At the r²SCAN level, Sr1 W3 (No. 63) shows a mass per unit volume of 10.01 g/cc, a ΔE vs. competing phases of 96 meV atom⁻¹, a cohesive energy per atom of 6.33 eV per atom and a total density of states (TDOS) at E_F of 0.51 per eV per atom.

At the r²SCAN level, the (210) surface of ThIrCu (Pnma) shows a surface energy per unit area of 1.25 J m⁻².

According to HSE, dibarium ferrite (Ba2Fe2O5) (No. 40) has a theoretical smallest direct band-gap energy E_g,dir of 3.13 eV, a theoretical band gap including spin-orbit coupling of 3.12 eV, a mass per unit volume of 5.74 g/cc and a ΔE vs. competing phases of 36 meV atom⁻¹.

According to r2SCAN, harmonic, perovskite sodium metaantimonate has a min ω_opt(Γ) (r2SCAN, < 0 if imaginary) of 111 1/cm, a highest optical phonon frequency at the Gamma point calculated with r2SCAN without LO/TO splitting of 819 1/cm, a lowest r2SCAN vibrational frequency among modes that double the unit cell (negative for an imaginary mode) of 79 1/cm, a phonon ω_min (r2SCAN, negative if imaginary, else 0) of 0 1/cm, a max. phonon freq. (r2SCAN) of 825 1/cm and a ⟨ω_ph⟩ (r2SCAN) of 356 1/cm.

At the r²SCAN level, Ca2 Cu1 In1 (No. 63) shows a theoretical VBM–CBM gap of 0.00 eV.

According to r²SCAN, the Fe3 Ru1 Y2(01-12) surface (No. 166) has a vacuum work function of 3.25 eV.

According to r²SCAN, the (012) facet of manganese silicide (MnSi) (No. 14) has a surface energy per unit area of 1.56 J m⁻².

According to r2SCANh, Cl5 Mn2 N1 Sr2 (No. 113) has a mean atomic volume of 24.2 Å^3/atom.

According to r2SCAN+rVV10, Bi2 Te5 W1 (No. 5) has a magnetic moment per atom of 0.00 μB/atom.

According to r²SCAN, FeCoAs2 (P21/m) has a theoretical VBM–CBM gap of 0.00 eV.

According to r2SCAN+U, Al1 Mo2 O12 W3 (No. 65) has a mean atomic volume of 11.2 Å^3/atom.

At the r²SCAN level, Fe3 S1 Se2 (No. 59) shows a mass per unit volume of 4.61 g/cc and a cohesive energy per atom of 4.12 eV per atom.